{"compound": "Ba4Sn", "space_group": "I4/m", "method": "HSE06", "lowest optical phonon at the zone centre (negative if imaginary) [cm⁻¹]": 41.39}
{"compound": "ScInAl2N4", "space_group": "P4/mmm", "system": "on the lattice of ScInGa2N4", "method": "HSE06", "calculated band gap [eV]": 2.32}
{"compound": "intermetallic SrLaGa8", "space_group": "C2/m", "method": "r²SCAN", "density of states within about 0.2 eV of the Fermi level [states/eV per atom]": 0.256}
{"compound": "NbO2 (niobium oxide)", "space_group": "C2/m", "method": "SevenNet-l3i5 (machine-learned potential)", "bulk modulus [GPa]": 118, "experiment": "NbO2 (tetragonal, I41/a): bulk modulus 234.19 GPa (296 K, isothermal, Hill average from single-crystal constants, ultrasonic pulse)"}